Within r²SCAN, ordered Si0.5Sn0.5 (space group P3m1, No. 156) is found to have an average volume per atom of 27.2 Å³ per atom.